{"compound": "Ba2NiPt2", "space_group": "P-3m1, No. 164", "method": "LAK", "remark": "doubtful: it includes the strain energy of another functional's geometry", "mixing enthalpy with respect to P-3m1 Ba2Ni3 and P-3m1 Ba2Pt3 [meV per atom]": -75.02}